First-principles data

GGA-PBEsol gives the Ni_{Li} defect in potassium lithium telluride (KLiTe) (P4/nmm) (under +1.5% of biaxial strain in the (001) plane, 1 in 8) a cell length a of 4.849 angstrom, a length of lattice vector c of 7.452 angstrom, a ⟨d⟩ from the doped site to its 4 NNs of 2.703 angstrom and a volume change per atom of -1.311 %.

GGA-PBE predicts that Sn3SiGe4 (P-43m) has a cell length a of 6.056 angstrom, a ρ_calc of 5.044 g/cm^3, an avg. NN distance r_NN of 2.555 angstrom and a mean interatomic distance between germanium and its 4 nearest neighbouring atoms of 2.625 angstrom.